Simulation summary

With PBEsol ΔSCF on r2SCAN+rVV10 geometries, we obtain for a Ti atom (in Cl3Ti; bonded to 3 Cl, and to 2 O of the surface) of reacted TiCl4 (split into Cl3Ti (on Hf and O) and Cl (on Hf)) on bare m-HfO2(001) surface (coverage 0.95 per nm²) (remark: not checked against measurements; the surface is metastable, as it has a lower form; other products may be lower; less sure, as electrons probably drifted into a level that the hole pulls down; less sure for a transition metal in a compound) a shift in Ti 2p3/2 core ionisation energy relative to titanium attached to 4 Cl in TiCl4 gas of -1.62 eV.
With HSE06 on r2SCAN geometries, we obtain for an O atom (bonded to 1 In, 1 Ga and 2 Zn; to 2 In and 2 Zn without the defect; 3.49 Å from the defect) at an O vacancy (charge 0; the missing O was bonded to 1 In, 1 Ga and 2 Zn; nearest metals Ga at 1.5 Å, Zn at 1.8 Å, In at 2.3 Å, Zn at 2.6 Å and Ga at 3.4 Å) in amorphous InGaZnO4 (cooled at 270 K/ps) (remark: such values missed their lab check; a learned potential made the glass; the structure isn't a minimum in HSE06; includes a lasting rearrangement of the glass; the sign means little, as η is near 1) a ¹⁷O C_Q of -1.90 MHz.
With ωB97M-V//ωB97X-D3(BJ), we obtain for the gas-phase dissociative ionization e⁻ + Ru(EtCp) → Ru⁺ + EtCp + 2 e⁻ (remark: not checked against measurements; unsure, as CCSD(T) disagrees; an atom's spin-orbit lowering may be too small) a thermochemical reaction threshold ΔE(0 K) of 10.16 eV.
Calculations on the etch step (*Ge)3GeH + HF(g) → (*Ge)3GeF + H2(g) (HF replacing H) on hydrogen-terminated germanium (111) with one Ge-H bond per top-layer atom (1.25 nm² cell) with HSE06-D3(BJ)//r2SCAN+rVV10 with a CCSD(T) cluster correction (remark: not checked against measurements) yield a binding energy of the reactant to the surface (negative if bound) of -0.09 eV, an energy of the separated products relative to the separated reactants of -0.24 eV, a reaction energy from separated reactants to adsorbed products of -0.30 eV and a desorption energy of the gas-phase product of 0.06 eV.
With rev-vdW-DF2, we obtain for the band of the C-C stretch of CH3 bonded to C (mixed with the wag of CH2 bonded to C and Si; one mode per cell) at the reacting site after the step O-H* + Si(nPr)Cl3 → O-Si(nPr)Cl2* + HCl on hydroxylated α-cristobalite SiO2(101) (single silanols, 4.9 OH/nm²) (1.6 nm² cell) (remark: not checked against measurements; the product may have lower forms) an IR intensity per cell with the field normal to the surface of 0.1 km/mol.
Calculations on the reaction Sn* + F* + CH3OH(g) → Sn(OCH3)* + HF(g) at a top Sn atom (originally bonded to 5 O and 1 F) on fluorinated (110) surface of rutile SnO2 bearing 9.3 F atoms per nm² (1.29 nm² cell) with rev-vdW-DF2//r2SCAN+rVV10 (remark: not checked against measurements; a state may be metastable; its electronic state is in doubt; sensitive to the slab's thickness) yield an energy of reaction for ligand uptake of 0.15 eV.
Calculations on the reaction MoO2Cl2 → MoO2Cl* + Cl* on pristine NiAl(110) (0.92 nm² cell, gas at 10 Pa) with transition-state theory on rev-vdW-DF2//r2SCAN+rVV10 (remark: this method missed its lab check on sticking probabilities; a higher saddle may lie on the way) yield a log10 of the rate constant of the reverse reaction in s⁻¹ at 250 °C of 11.0.
With ωB97M-V//ωB97X-D3(BJ), we obtain for gaseous MoCp(OH)2 (name: (cyclopentadienyl)dihydroxomolybdenum) a Mo 4d character of the excess-electron orbital in the relaxed anion of 70 %, a C 2p character of the excess-electron orbital in the relaxed anion of 14 %, a Mo 5s character of the excess-electron orbital in the relaxed anion of 11 % and a root-mean-square (RMS) radius of the orbital occupied by the extra electron in the geometry-optimized anion of 1.7 Å.
With RPBE//rev-vdW-DF2, we obtain for the reaction CHNH2* → CNH2* + H* on Si-terminated HfSi(210) (axes b < c < a) (remark: not checked against measurements) a ΔE of reaction with adsorbates at infinite separation of 0.51 eV.
With ωB97X-D3(BJ), we obtain for gaseous COCl2⁺ (doublet, cation of: carbonyl chloride) a net atomic charge of carbon in the Hirshfeld scheme of 0.23 e, a net atomic charge of oxygen in the Hirshfeld scheme of 0.13 e, a Hirshfeld charge per Cl atom of 0.32 e, a Hirshfeld atomic spin population of carbon of 0.01, a Hirshfeld atomic spin population of oxygen of 0.78 and a Hirshfeld spin population on each Cl atom of 0.10.
With scalar-relativistic LDA, we obtain for an isolated pair of neutral As and Kr atoms (lowest electronic state found, head-on collision, by centre-of-mass energy) (remark: not checked against measurements) a r_min at 1000 eV of 0.612 Å and a r_min at 3000 eV of 0.4265 Å.
With optB88-vdW//r2SCAN+rVV10, we obtain for the reaction Mo(cht)(CO)3 → Mo(cht)(CO)2* + CO* (Mo(cht)(CO)3 = tricarbonyl(cycloheptatriene)molybdenum) at a full inhibitor layer of butanal (bound by butanal → C4H7O* + ½ H2; 5.9 per nm²) on clean (110) surface of molybdenum (1.54 nm² cell) (remark: not checked against measurements; from a constrained structure, not a true saddle) a ΔE_TS (vs. separated reactants) of 4.00 eV, a surface reaction barrier starting from the adsorbed state of 4.71 eV and a transition-state destabilization by the inhibitor (positive if raised), inhibited minus uninhibited surface at their respective best sites of 8.64 eV.
Calculations on an ordered monolayer of the alkyne C10H18 (Si-H* + R-C≡CH → Si-CH=CHR*, R = octyl) on Si(111), with one H on each top Si atom (3.13 molecules per nm², 2 per cell) with rev-vdW-DF2 yield a number of gauche defects in the tails of 0 per cell, an avg. no. of bonds to substrate of 1 per molecule and an average adsorbate–substrate bond length d(C–Si) of 1.88 Å.
With HSE06 on r2SCAN+rVV10 geometries, we obtain for B-substituted wurtzite Al0.75Sc0.25N (8.33% cation-site substitution) (stress-free, one quasi-random Al32Sc12B4N48 cell) (remark: this method missed its lab check) a calculated band gap (counting any defect levels) of 3.38 eV.
With transition-state theory on r2SCAN+rVV10, we obtain for the reaction Si-H + H2 → Si-H + H2 of one molecule with one Si-H bond in a-SiCN:H (39 at.% H, Si36N22C28H54) (at one 1.5 Å bond picked as typical, with the attacked Si bonded to 1 H, 1 N and 2 C, and the leaving H to 1 Si) (remark: not checked against measurements; the glass is a bond-switching model; other bonds change too; no tunnelling or back reaction) a log10(A/s⁻¹) at 900 °C (ZPE term included in A) of 8.9.
Calculations on the Ir_Zr defect in zirconium oxide (ZrO2) in Pca21 (in the growth that favours it most, with chemical potentials relative to the elements of -0.66 eV for Ir and -8.99 eV for Zr) with r2SCAN with HSE06 band edges (remark: not checked against measurements) yield an E_f(q = +3, E_F = E_VBM) of -1.87 eV, an E_f(q = +2, E_F = E_VBM) of -1.32 eV, an E_f(q = +1, E_F = E_VBM) of -0.05 eV, an E_f(q = 0, E_F = E_VBM) of 1.87 eV, an E_f(q = -1, E_F = E_VBM) of 4.52 eV and an E_f(q = -2, E_F = E_VBM) of 8.63 eV.
Calculations on the gas-phase dissociative electron attachment e⁻ + OMCTS → C7H21O4Si4 (SMILES C[Si]1O[Si](C)(C)O[Si](C)(C)O[Si](C)(C)O1) + CH3⁻ (parent molecule: octamethylcyclotetrasiloxane) with r2SCAN-D4//ωB97X-D3(BJ) (remark: not checked against measurements) yield a thermochemical reaction threshold ΔE(0 K) of 3.91 eV.
With TASK on r2SCAN geometries, we obtain for Sb-substituted ZnO (P63mc, Zn-site dopant fraction 6.25%, dopant concentration 2.6×10²¹ cm⁻³) (periodic array of neutral dopants, at the undoped r2SCAN lattice, site symmetry 1, no spin-orbit coupling) (remark: not checked against measurements; another form is close in energy, and other methods may prefer it; its carriers are neither clearly free nor bound; the conduction band edge is ill-defined) a conduction band edge shift ΔE_c on doping (lowest split level) of -2.395 eV, an unfolded spectral weight of the lowest component of the split conduction band minimum of 10 %, a conduction band edge shift ΔE_c on doping (second-lowest split level) of 0.537 eV and a spectral weight of the second-lowest level formed by splitting of the conduction band edge E_c of 71 %.
With PBE0-D3(BJ), we obtain for the gas-phase reaction AlH2(MeCp) → AlH3 + cyclo[C(CH2)CHCHCHCH] (remark: the same calculation in ωB97M-V missed its lab check) an enthalpy of reaction at 298 K of 221.1 kJ/mol and a ΔS_rxn (298 K, 1 bar) of 143 J/(mol K).
Calculations on gas-phase negative ion formation via e⁻ + GaFCl → GaCl⁻ + F with PBE0-D3(BJ)//ωB97X-D3(BJ) (remark: not checked against measurements) yield a thermochemical reaction threshold ΔE(0 K) of 2.78 eV.
Calculations on the gas-phase dissociative electron attachment e⁻ + InCl2(OPh) → InCl(OPh) + Cl⁻ with r2SCAN-D4//ωB97X-D3(BJ) (remark: not checked against measurements) yield a thermochemical reaction threshold ΔE(0 K) of -0.03 eV.
With PBE0-D3(BJ)//ωB97X-D3(BJ), we obtain for the gas-phase dissociative ionization e⁻ + Hmmp → CH3OCH2C(CH3)2⁺ + OH + 2 e⁻ (parent molecule: 1-methoxy-2-methyl-2-propanol) a thermochemical reaction threshold ΔE(0 K) of 10.54 eV.
Calculations on SrSnO3 crystallized in a perovskite lattice ((001) film at 0% biaxial strain, space group Pnma) with DD-PBE0 on r2SCAN+rVV10 geometries (remark: not checked against measurements) yield a calculated band gap of 4.14 eV.
Calculations on an O atom (neighbours Ga at 1.91 Å (which has 5 O), Zn at 1.97 Å (4 O), In at 2.17 Å (6 O), Zn at 2.34 Å (5 O); 2.36 Å from the defect) at interstitial H (charge 0; as H on metal; nearest metals Ga at 1.9 Å, Zn at 2.6 Å, Ga at 2.7 Å, Ga at 2.8 Å and In at 2.9 Å) in amorphous indium gallium zinc oxide with an atomic ratio of In:Ga:Zn = 2:1:1 with LAK on r2SCAN geometries (remark: a learned potential made the glass; this form is never the stable one in HSE06) yield a one-third of the trace of the ¹⁷O hyperfine tensor of -28.3 MHz, a principal ¹⁷O hyperfine coupling constant of smallest magnitude of 0.3 MHz, a ¹⁷O HFC tensor principal value of intermediate magnitude of 0.6 MHz and a principal value of A(¹⁷O) with the largest magnitude of -85.6 MHz.
With B2GP-PLYP-D3(BJ)//ωB97X-D3(BJ), we obtain for the electron-induced dipolar dissociation of gaseous InCl2(OCH2CF3) into Cl⁻ and InCl(OCH2CF3)⁺ (remark: not checked against measurements) a thermochemical reaction threshold ΔE(0 K) of 7.89 eV.
Calculations on the reaction Hacac → acac* + H* (by O-H scission; Hacac = acetylacetone (enol)) on wurtzite CoO(0001) with 5.7 bridging OH per nm² (a model of cobalt's native oxide) (1.40 nm² cell) with r2SCAN+rVV10 (remark: this method missed its lab check on barriers; a higher saddle may lie on the way; the saddle may be that of another motion) yield a ΔE_TS (vs. separated reactants) of -1.59 eV and a largest local barrier along the path, from an on-path minimum of 0.08 eV.
With HSE06 on r2SCAN geometries, we obtain for the APB on (110) in BAs in F-43m (after sliding sideways from the ideal structure, under 3% compressive strain along the plane's normal, counting the work against that constant stress) (remark: not checked against measurements) a fault energy per unit area of 331 mJ/m².
Calculations on the reaction AlCpI2* → AlI2* + (Cp)* on Al-terminated Al3Ta(110) with rev-vdW-DF2 yield an Al-C bond length in the transition state (breaking bond) of 2.34 Å, a TS imaginary mode frequency with a frozen slab (absolute value) of 27 cm^-1, a Bader charge on the adsorbate in the transition state (net) of -1.06 e and a zero-point vibrational energy correction to the forward reaction barrier of -0.04 eV.
Calculations on the gas-phase dissociative electron attachment e⁻ + GeHF3 → GeF3 + H⁻ with PBE0-D3(BJ)//ωB97X-D3(BJ) (remark: not checked against measurements) yield a thermochemical reaction threshold ΔE(0 K) of 2.89 eV.
With rev-vdW-DF2//r2SCAN+rVV10, we obtain for the reaction Al* + F* + Si(CH3)3(OCH3)(g) → Al(OCH3)* + SiF(CH3)3(g) at a top Al atom (originally bonded to 3 O and 3 F) on fluorinated α-Al2O3(0001), with 15.3 F per nm² (1.37 nm² cell) (remark: not checked against measurements) an energy of reaction for ligand uptake of -0.38 eV.
Calculations on the v_B defect in c-BN (charge 0, spin 3/2, about Td symmetry) with PBEsol on HSE06 geometries yield a spin population summed over all B atoms of 0.05 electrons and a spin population summed over all N atoms of 2.95 electrons.
Calculations on perovskite KNbO3 ((001) film at -2% biaxial strain, space group P4mm, pseudocubic axes a ≤ b) with PBEsol (remark: the same calculation in PBEsol on the r2SCAN+rVV10 structure missed its lab check) yield an aa component of the electronic dielectric tensor of 5.93, an ε^∞_bb of 5.93 and a clamped-ion dielectric constant in the c direction of 4.75.